When Ti2HgCl4 in No. 12 (at 2 GPa) is calculated with HSE06+D3(BJ), the computed smallest direct gap is 0.879 eV.